Calculated properties

| formula | case | theory | remark | Δz of the departing fragment at 13.13 fs [Å] | Δz of the departing fragment at 23.66 fs [Å] | Δz of the departing fragment at 37.04 fs [Å] | Δz of the departing fragment at 51.36 fs [Å] | Δz of the departing fragment at 68.49 fs [Å] | Δz of the departing fragment at 88.5 fs [Å] |
|---|---|---|---|---|---|---|---|---|---|
| initially bare monoclinic HfO2(-111), then modified (O replaced by 2 F: 5.3 per nm²) | recoil ejection of HfF from the surface, kick along the outward normal to the group HfF as a whole, which has 3 Hf-O and 4 Hf-F bonds to the surface and whose Hf lies 1.86 Å below the highest atom, 1.31 nm² cell at 0 K, one trajectory after a recoil of 20.54 eV, the departing fragment being the kicked atoms with any ligands that hung on them, less any that have broken away | r²SCAN molecular dynamics | may be off, as the trajectory didn't conserve energy well | 0.58 | 1.03 | 1.55 | 2.04 | 2.53 | 3.02 |